Computed values

compound	system	method	remark	result
lone Sb ad-atom directly on TaC(100), with no layer in between	adsorbed without reacting with the surface	RPBE	the same calculation in r2SCAN+rVV10 missed its lab check	adatom adsorption energy vs. free atom, sign chosen so that positive means bound 2.62 eV
pristine Si0.5Ge0.5(100) with buckled dimers in a p(2×2) arrangement	surface Ge atom (bonded to 3 Si, and to Sn of the adsorbate; 0.5 Å below the adsorbate-free surface's top heavy atom) beside reacted Sn(NMe2)4 (split into C6H18N3Sn (on Ge and Si) and C2H6N (on Si)), adsorbed at an areal density of 0.82/nm²	PBEsol ΔSCF on r²SCAN+rVV10 geometries	its lab check passed, but had no case like this; one random arrangement of the alloy; a 3p hole stands in for the 3d one; other products may be lower	E_B(Ge 3d5/2) (adsorbate-free surface E_vac = 0, calibrated to one experimental line) 34.29 eV; Ge 3d5/2 BE shift from the substrate signal 0.37 eV
bare hexagonal La2O3(0001)	ordered monolayer of the carboxylic acid C5H10O2 (R-COOH → RCOO* + H*, R = butyl, H* on a surface anion), 4.99 molecules per nm², 2 per cell	optB88-vdW on rev-vdW-DF2 geometries	not checked against measurements; includes a rearrangement of the surface	reaction energy per molecule relative to the uncoated surface and gas-phase molecules (negative = favorable) -2.29 eV
CH3CH2I* dissociation to CH2CH2I* + H* on Cl/Rh(111) with 6.0 Cl atoms/nm²	simulation cell of 1.01 nm² in the surface plane	rev-vdW-DF2	this method missed its lab check on clean surfaces' barriers	forward barrier E_a,fwd, referenced to the adsorbed reactant 1.15 eV; reverse activation barrier from the separately adsorbed products 0.54 eV; change in apparent activation energy relative to the clean surface, both measured from the gas phase 1.28 eV
α-cristobalite-type SiO2(101) with a surface NH2 concentration of 4.9 × 10¹⁸ m⁻²	Cl atom (bonded to Hf; one of 4 alike) of intact adsorbed HfCl4, adsorbed at an areal density of 0.61/nm²	HSE06 ΔSCF on r²SCAN+rVV10 geometries	not checked against measurements; one of several forms of this termination; the surface is metastable, as it has a lower form	E_B(Cl 2p3/2) − E_B(Cl 2p3/2, Cl bonded to Hf in HfCl4 gas) -3.10 eV
amorphous phase of In-Ga-Zn-O with 3:1:2 cation stoichiometry	H on metal at an O vacancy holding one H (charge -1; with two electrons trapped on metals)	r2SCAN	such values missed their lab check, which had only other elements; a learned potential made the glass; most sites may ionize in a larger cell; some sites aren't minima in HSE06; some sites include a lasting rearrangement of the glass; most sites are probably less stable than at charge +1	absolute ²H quadrupole coupling constant C_Q, averaged over 22 sites 0.057 MHz; lowest absolute value of C_Q(²H) across 22 sites 0.037 MHz; max abs(C_Q) for ²H over 22 sites 0.087 MHz; 1σ dispersion in the magnitude of C_Q (e²qQ/h) for ²H over 22 sites 0.015 MHz; mean abs(C_Q) of ²H over 5 sites coordinated by 2 In 0.053 MHz; mean ²H abs(C_Q), 6 sites bonded to 1 In and 1 Zn 0.060 MHz
Zr-doped α-Ga2O3 (R-3c) with 3.12% of the Ga sites substituted (1.3×10²¹ cm⁻³)	periodic dopants in the neutral charge state, lattice vectors of the r2SCAN-relaxed undoped host, spin-orbit effects omitted	HSE06 on r²SCAN geometries	this method missed its lab check	calculated change in E_g on adding as many electrons to the undoped host in jellium -0.138 eV; electron optical effective mass (undoped host, same electron concentration, jellium background) 0.411 m0; bare free-carrier plasmon energy of the impurity-free host with the same number of added electrons in jellium 2.08 eV
interstitial O atom in the subsurface layers of the Co/Si-terminated CoSi(100) slab	least strongly bound atom of the O adlayer (10.3 nm⁻², 8 per cell), lowest-energy site at a depth of 2.15 to 4.3 Å, other adatoms remaining on the surface	rev-vdW-DF2	-	Δz of O from the topmost clean-surface atoms (positive outward) -2.91 angstrom; distance from the oxygen atom to its nearest silicon neighbor 1.73 angstrom; distance from the oxygen atom to its nearest cobalt neighbor 1.86 angstrom; distance from O to its nearest O neighbor in the adlayer 4.32 angstrom; net Bader charge of O -1.51 e